| formula | space group | case | functional | remark | result | observed |
|---|---|---|---|---|---|---|
| Cu2ZnSiS4 | Pc | -1.5% biaxial strain in the (001) plane | hybrid DFT (HSE06) | - | calculated minimum vertical band gap 3.182 eV; strain energy 4.077 meV/atom; average in-plane stress (tensile positive) -2.784 GPa | unstrained Cu2ZnSiS4 (wurtz-stannite, Pmn21): smallest direct gap = 3.32 eV (300 K) |
| Ti3CoNi2Si3 | P3m1, no. 156 | - | DFT (r2SCAN) | - | D(E) averaged from about 0.2 eV below to about 0.2 eV above E_F 0.497 states/eV per atom | - |
| NpPd2Ge2 | I4/mmm, no. 139 | - | BEEF-vdW | - | average volume per atom 19.1 Å3/atom | - |
| 8H-zinc(II) sulfide | - | -2.4% (11-20) biaxial strain | hybrid DFT (HSE06) | - | calculated VBM–CBM gap 3.37 eV | unstrained ZnS (8H, P63mc): band gap = 3.83 eV |
| In2Al2SbAs3 | Cmmm, no. 65 | - | rMS-RPBEl | - | average volume per atom 22.1 Å3/atom | - |
| V3SnO8 | P2, no. 3 | +0.75% (100) biaxial strain | DFT (r2SCAN) | - | average volume per atom 10.4 Å3/atom | - |
| Co3Pb | Cmcm, no. 63 | - | DFT-PBEsol | - | longitudinal wave velocity of the polycrystalline aggregate 3.901 km s⁻¹; transverse elastic wave velocity in the polycrystal 1.630 km s⁻¹; Debye temperature Θ_D from the average sound velocity 230.8 K | - |
| AgSbGa2S5 | - | ultrathin sheet, -1% in-plane biaxial strain | DFT (r2SCAN) | doubtful | work function φ 3.78 eV | - |
| W2FeB2 | P4/mbm, no. 127 | - | OFR2 | - | formation enthalpy -0.39 eV/atom | - |
| MgHgCdS3 | P3m1, no. 156 | - | DFT-PBEsol | - | average volume per atom 24.3 Å3/atom | - |
| SrIn | Cmcm | - | PET-OMAD-S (machine-learned potential) | - | Debye temperature Θ_D from the average sound velocity 190.5 K | - |
| Zr2NiGa3 | R-3m, no. 166 | - | DFT (r2SCAN) | - | average volume per atom 16.1 Å3/atom | - |
| Pd5Cu3 | P4/mmm, no. 123 | - | WC | - | calculated VBM–CBM gap 0.00 eV | - |
| sodium carbide | I41/acd, no. 142 | - | evGW0@r2SCAN | - | calculated VBM–CBM gap 6.26 eV | - |
| C5H6IN3O2 | P212121, no. 19 | under 0.5 GPa | r2SCAN+D3(BJ) | - | conduction-band effective mass 6.25 m0 | - |
| Mg2Hg2S3Se | R3m | - | hybrid DFT (HSE06) | - | crystal density 5.163 g/cm3; nearest-neighbor distance averaged over all atoms 2.508 angstrom; cell length a 4.149 angstrom; unit cell dimension c 40.44 angstrom; mean bond length between the Hg site and its 4 nearest neighbours 2.585 angstrom | - |
| InGa3Al3Sb7 | R3m, no. 160 | - | PET-OMat-S+D3(BJ) (machine-learned potential) | - | compression modulus 50 GPa | - |
| Pt4CoAl5 | P4/mmm, no. 123 | at the lattice parameters of Rh4CoAl5 | r2SCAN+rVV10 | - | calculated VBM–CBM gap 0.00 eV | - |
| MgBi2O4 | C2/m, no. 12 | - | DFT-PBEsol | - | average volume per atom 14.1 Å3/atom | - |
| Pt5CuP | P4/mmm, no. 123 | - | DFT (r2SCAN) | - | cell length a 3.872 angstrom; unit cell dimension c 6.939 angstrom; crystal density 17.08 g/cm3; nearest-neighbor distance averaged over all atoms 2.515 angstrom | - |
| Ru3Ge | P63/mmc, no. 194 | at the lattice parameters of Fe3Ge | DFT (r2SCAN) | - | nearest-neighbor distance averaged over all atoms 2.561 angstrom; mean bond length between the Ru site and its 12 nearest neighbours 2.590 angstrom | - |
| spinel zinc gallate | Fd-3m, no. 227 | - | HSE12 | - | calculated minimum vertical band gap 5.075 eV | - |
| Fe5Pt4Ni | P4/mmm, no. 123 | +1.5% axial strain in the [001] direction | rev-vdW-DF2 | - | net magnetization 1.59 μB/atom | - |
| Ge3Si4C3 | R3m, no. 160 | +1.5% axial strain in the [11-20] direction | PET-OMAD-S (machine-learned potential) | - | average volume per atom 14.9 Å3/atom | - |
| HfW2Se8 | P-3m1 | - | rev-vdW-DF2 | - | crystal density 6.247 g/cm3; nearest-neighbor distance averaged over all atoms 2.345 angstrom; cell length a 7.574 angstrom; unit cell dimension c 6.302 angstrom; mean first-shell distance at the Se site 2.328 angstrom | - |
| TiNi7 | P-6m2, no. 187 | - | SevenNet-l3i5 (machine-learned potential) | - | lowest optical-branch frequency at the BZ center (negative for an imaginary mode) 126.4 cm⁻¹ | - |
| zinc-blende Si0.5Ge0.5 | - | -1% axial strain in the [001] direction | hybrid DFT (HSE06) | - | conduction-band effective mass 0.26 m0 | - |
| Si2C3 | R3m, no. 160 | under 2 GPa | DFT (r2SCAN) | - | D(E) averaged from about 0.2 eV below to about 0.2 eV above E_F 0.054 states/eV per atom | - |
| C6I2N4S2 | P21/c, no. 14 | under 6 GPa | rVV10 | - | average volume per atom 14.3 Å3/atom | - |
| Al6C3N2 | R-3m | - | MACE-MPA-0 (machine-learned potential) | - | Hill-averaged shear modulus G_H 96.20 GPa; Hill Young's modulus E_H 246.7 GPa; C11 337.5 GPa; C12 144.5 GPa; C13 90.72 GPa; C33 372.9 GPa | - |
| Sr3MoO6 | C2/m, no. 12 | under 20 GPa | GW (G0W0@r2SCAN) | - | calculated VBM–CBM gap 4.03 eV | - |
| V2Cr2C3 | C2/m | - | mBEEF | doubtful: it includes the strain energy of another functional's geometry | formation enthalpy -0.21 eV/atom | - |